Computed values

Calculations on TaCu4Au5 [P4/mmm, tetragonal] with r2SCAN yield a G-modulus of 39.8 GPa, a Young's modulus of 111 GPa, a Poisson coefficient of 0.39, a volumetric mass density of 15.6 g cm⁻³, a bulk modulus under hydrostatic loading of 166 GPa and a universal anisotropy index (5G_V/G_R + K_V/K_R − 6) of 3.6. With r²SCAN+rVV10, we obtain for C16H13ClN2S [P-1, triclinic] an absolute value of eQV_zz/h at the chlorine nucleus of 69.0 MHz and a highest Cl NQR frequency of 34.6 MHz.